Calculated properties

dissociative electron ionisation of an isolated AgH molecule into Ag⁺, neutral H and 2 outgoing electrons by PBE0-D3(BJ)//ωB97X-D3(BJ) (remark: not checked against measurements) => Eth (thermochemical, 0 K) 9.80 eV